Within r2SCAN with the gap of HSE06, with independent particles, KTaB2O6 [Pmn21] is found to have a highest principal refractive index at 633 nm of 1.75.
La3Si6N11 [P4bm] was studied in r2SCAN with the gap of HSE06, with independent particles, where its highest principal refractive index at 633 nm equals 2.25.
scheelite-type barium tungsten oxide [I41/a] (gap: G0W0, wavelength: 633, height: 127) was studied in r2SCAN with the gap of G0W0@r2SCAN, with independent particles, where its highest principal refractive index at 633 nm equals 1.83.
Within r2SCAN with the gap of HSE06, with independent particles, Ta3O7F [Cmmm] is found to have a highest principal refractive index at 633 nm of 2.45.
Within r2SCAN with the gap of HSE06, with independent particles, barium lutetium tantalate (Ba2LuTaO6) [Fm-3m] is found to have a highest principal refractive index at 633 nm of 2.06.
Within r2SCAN with the gap of HSE06, with independent particles, Ti3Sn7O20 [Cmmm] is found to have a highest principal refractive index at 633 nm of 2.18.